crystal  symmetry  case  theory  remark  result
AlB2-type B$_2$Hf  P6/mmm, #191  -  HISS  -  density of states within about 0.4 eV of the Fermi level 0.083 states/eV per atom
Co$_2$CuNi$_3$  P-3m1, #164  -  r2SCAN+rVV10  -  density of states within about 0.4 eV of the Fermi level 0.950 states/eV per atom; spin polarisation near the Fermi level -69.10 %; largest spin moment on one atom 1.989 μB
InLa$_2$Si$_2$  P4/mbm, #127  point defect Ge$_{\mathrm{Si}}$, 1 in 12  N12  -  density of states within about 0.4 eV of the Fermi level 0.519 states/eV per atom
Nb5Ru3  Cmmm  -  DFT (PBEsol)  -  density of states within about 0.4 eV of the Fermi level 0.823 states/eV per atom
Pt$_4$Si$_4$Ti$_3$  C2/m, #12  neutral point defect Pt$_{\mathrm{i}}$, 33-atom cell  AM05  -  density of states within about 0.4 eV of the Fermi level 0.617 states/eV per atom
LaZn5Ga7  C2  neutral Zn vacancy (next to 7 Ga and 3 Zn), 26-atom cell  r2SCAN+SOC  -  density of states within about 0.4 eV of the Fermi level 0.326 states/eV per atom
As$_4$Cu$_3$MgSr$_2$  C222, #21  point defect Au$_{\mathrm{Cu}}$ (5-fold site), 1 in 9  DFT (r2SCAN)  -  density of states within about 0.4 eV of the Fermi level 0.140 states/eV per atom
hexagonal-diamond Ge  -  -  GFN1-xTB (tight binding)  -  density of states within about 0.4 eV of the Fermi level 0.092 states/eV per atom
CuRh$_3$  C2/m, #12  neutral point defect V$_{\mathrm{Cu}}$, 32-atom cell  hybrid DFT (HSE06)  -  density of states within about 0.4 eV of the Fermi level 0.893 states/eV per atom
Pd$_3$Pt$_{12}$V  P4/mmm, #123  point defect Au$_{\mathrm{Pt}}$ (site 3 of 5), 8.33% Au  hybrid DFT (HSE06)  -  density of states within about 0.4 eV of the Fermi level 0.942 states/eV per atom
Se$_8$V$_9$  P1, #1  -  hybrid DFT (HSE06)  -  density of states within about 0.4 eV of the Fermi level 0.318 states/eV per atom
V3WMn4  Pmmm  Ni substituting for Mn (next to 6 Mn, 6 V and 2 W), 1 in 16  DFT (PBEsol)  -  density of states within about 0.4 eV of the Fermi level 0.756 states/eV per atom
A15 IrMo$_3$  -  point defect Pt$_{\mathrm{Ir}}$, 1 in 8  HSEsol  -  density of states within about 0.4 eV of the Fermi level 0.868 states/eV per atom
Fe$_2$Ge$_7$Y$_3$  P2/m, #10  point defect Sb$_{\mathrm{Ge}}$ (site 4 of 4), 1 in 14  DFT (r2SCAN)  doubtful: the average over energy may be far from the value at the Fermi level itself, and can even change the other way  density of states within about 0.4 eV of the Fermi level 0.543 states/eV per atom
Ba3Au4  R-3  -  hybrid DFT (HSE06)  -  density of states within about 0.4 eV of the Fermi level 0.493 states/eV per atom
LaRuRhAs2  I-4m2  neutral Ru interstitial, 25-atom cell  DFT (PBEsol)  -  density of states within about 0.4 eV of the Fermi level 0.540 states/eV per atom
B$_2$VW$_2$  P4/mbm, #127  neutral point defect Va$_{\mathrm{W}}$, 30-atom cell  r2SCAN+SOC  -  density of states within about 0.4 eV of the Fermi level 0.386 states/eV per atom
TaRh2Ga  P4/mmm  neutral Ga vacancy, 32-atom cell  DFT (PBEsol)  -  density of states within about 0.4 eV of the Fermi level 0.568 states/eV per atom
Sc$_8$SeSi$_3$Te$_4$  R-3m, #166  point defect W$_{\mathrm{Sc}}$ (next to 3 Si and 3 Te), 1 in 16  DFT (PBEsol)  -  density of states within about 0.4 eV of the Fermi level 0.411 states/eV per atom
Al$_4$Pt$_2$TiW  Pmm2, #25  neutral point defect Pt$_{\mathrm{Al}}$ (site 4 of 4), 32-atom cell  DFT (r2SCAN)  -  density of states within about 0.4 eV of the Fermi level 0.582 states/eV per atom
Ba5Pt2In  Fmmm  Ge substituting for In, 1 in 4  hybrid DFT (HSE06)  -  density of states within about 0.4 eV of the Fermi level 0.576 states/eV per atom
AlNi  I4$_1$/amd, #141  -  DFT (PBEsol)  -  density of states within about 0.4 eV of the Fermi level 0.277 states/eV per atom
Pd3Au7  C2/m  neutral Au-on-Pd antisite (next to 10 Au and 2 Pd), 30-atom cell  DFT (r2SCAN)  -  density of states within about 0.4 eV of the Fermi level 0.336 states/eV per atom
Ni4Cu5  I4/mmm  Fe substituting for Ni, 1 in 12  BEEF-vdW  -  density of states within about 0.4 eV of the Fermi level 0.912 states/eV per atom; spin polarisation near the Fermi level -27.65 %; net spin moment of the cell 5.294 μB; largest spin moment on one atom 2.859 μB
Al$_5$Ni$_2$TaTi$_2$  P4/mbm, #127  -  hybrid DFT (HSE06)  -  density of states within about 0.4 eV of the Fermi level 0.456 states/eV per atom
AuPtRhTi  I-4m2, #119  point defect Ga$_{\mathrm{Au}}$, 1 in 8  DFT (r2SCAN)  -  density of states within about 0.4 eV of the Fermi level 0.483 states/eV per atom
HfN$_2$Zr  Pmmn, #59  neutral point defect V$_{\mathrm{Hf}}$, 32-atom cell  vdW-DF2  -  density of states within about 0.4 eV of the Fermi level 0.281 states/eV per atom
Sr2Pt4Si3  C2  neutral Pt vacancy (4-fold site), 36-atom cell  DFT (PBEsol)  -  density of states within about 0.4 eV of the Fermi level 0.476 states/eV per atom
Al$_3$NiPt  P3m1, #156  -  MS2  -  density of states within about 0.4 eV of the Fermi level 0.230 states/eV per atom
Zr6RuTeSe  P-6  -  DFT (PBEsol)  -  density of states within about 0.4 eV of the Fermi level 0.806 states/eV per atom; shear modulus (Hill average) 58.26 GPa; Young's modulus (Hill average) 151.9 GPa; highest zone-centre vibration of the computed cell 230.9 cm⁻¹; energy of mixing from Zr6RuTe2 and Zr6RuSe2 in the P-62m structure -1.011 meV/atom; Poisson's ratio (Hill average) 0.304
BaPdGa  P63/mmc  neutral Ba vacancy, 24-atom cell  DFT (PBEsol)  -  density of states within about 0.4 eV of the Fermi level 0.702 states/eV per atom
Ge$_2$Si$_7$Sn$_3$  Cm, #8  point defect As$_{\mathrm{Ge}}$ (next to 4 Si), 1 in 6  DFT (PBEsol)  -  density of states within about 0.4 eV of the Fermi level 0.210 states/eV per atom